First-principles data

Within r²SCAN+rVV10, tetragonal In2GeTe (space group I-42d, tetragonal) is found to have a bulk elastic modulus of 45 GPa.